DFT results

Crystal  Symmetry  Case  Method  Remark  Result
monoclinic zirconium dioxide  #14  substitutional Al impurity at the Zr site next to a substitutional Ga impurity at the Zr site (Al_Zr–Ga_Zr)  DFT-HSE06  the host may rearrange around Al_Zr–Ga_Zr(+2); shallow levels aren't counted  highest stable charge state 2 e
monoclinic HfO2  P21/c  Ta on Hf's site next to interstitial H  DFT-HSE06  shallow levels aren't counted  highest stable charge state 2 e; most negative stable charge state -2 e
gallium nitride  -  substitutional As impurity at the N site next to a substitutional F impurity at the N site (As_N–F_N)  DFT-HSE06  shallow levels aren't counted  highest stable charge state 2 e; most negative stable charge state 0 e
4H-silicon carbide  -  substitutional N impurity at the C site next to a substitutional P impurity at the C site (N_C–P_C)  DFT-HSE06  shallow levels aren't counted  highest stable charge state 2 e; most negative stable charge state 0 e
theta-Al2O3  C2/m  F on O's site next to interstitial H  DFT-HSE06  shallow levels aren't counted  highest stable charge state 2 e; most negative stable charge state -2 e
silicon  -  Ge substitutional next to a Te substitutional (Ge_Si–Te_Si)  DFT-HSE06  shallow levels aren't counted  highest stable charge state 2 e; most negative stable charge state 0 e
zinc-blende GaAs  F-43m  S on As's site next to Si on Ga's site  DFT-HSE06  shallow levels aren't counted  highest stable charge state 2 e; most negative stable charge state 0 e
beta-gallium(III) oxide  -  substitutional Hf impurity at the Ga site next to a substitutional Li impurity at the Ga site (Hf_Ga–Li_Ga)  DFT-HSE06  shallow levels aren't counted  highest stable charge state 2 e; most negative stable charge state -1 e
α-quartz silica  -  substitutional As impurity at the Si site next to a substitutional F impurity at the O site (As_Si–F_O)  DFT-HSE06  shallow levels aren't counted  highest stable charge state 2 e; most negative stable charge state -2 e
beta-silicon nitride  #176  substitutional B impurity at the Si site next to a N-site vacancy (B_Si–V_N)  DFT-HSE06  shallow levels aren't counted  highest stable charge state 2 e